Computed values

| Compound | Case | Theory | Largest Cl-Ta-O angle [degrees] |
|---|---|---|---|
| gaseous TaOCl3⁺ | doublet, cation of: trichlorooxotantalum | ωB97X-D3(BJ) | 109 |
| gaseous TaCl4(OiPr)⁻ | doublet, anion of: tetrachloro(isopropoxo)tantalum | ωB97X-D3(BJ) | 121 |
| gaseous TaCl5(OH2) | name: aquapentachlorotantalum | ωB97X-D3(BJ) | 178 |
| gaseous TaCl4(OMe)⁺ | doublet, cation of: tetrachloro(methoxo)tantalum | ωB97X-D3(BJ) | 106 |